Computed values

According to rev-vdW-DF2, the band of the rock of CH3 bonded to Al (mixed with the motion of the slab's own bonds; 3 modes per cell) at the reacting site after the step O-SiMe3* + AlMe3 → O-AlMe2* + SiMe4 (earlier: SiMe3(NMe2) binds at O-H and loses NMe2 as HNMe2) on α-cristobalite SiO$_2$(101) surface with 4.9 single silanol groups per nm² (computational cell 1.6 nm² in area) (remark: not checked against measurements; the product may have lower forms; less sure, as it couples to atoms that were held) has an infrared intensity (per cell, field normal to the surface) of 8.9 km/mol.